First-principles data

| crystal | case | method | remark | electric quadrupole coupling constant C_Q of the O-17 nucleus [MHz] |
|---|---|---|---|---|
| amorphous InGaZnO4 (cooled at 3 K/ps) | O atom (bonded to 2 In and 1 Ga; 3.44 Å from the defect) at an O vacancy holding one H (charge -1; as H on metal; the missing O was bonded to 3 Ga; nearest metals Ga at 1.9 Å, Ga at 2.4 Å, Ga at 2.5 Å, Ga at 2.7 Å and Zn at 3.4 Å) | HSE06 on r2SCAN geometries | such values missed their lab check; a learned potential made the glass; it may ionize in a larger cell; metals trap two of the electrons, and in HSE06 such forms are almost never as stable as charge +1 | -4.99 |